Task: estimate the SCAN result for HfSiO4 (F-43m).
Answer: conduction-band effective mass 0.64 m0